DFT (r2SCAN) predicts that Nb3 Ni4 Ru5 (Pmmm, No. 47) has a near-Fermi-level density of states (DOS, window half-width ≈ 0.4 eV) of 0.776 states/eV per atom.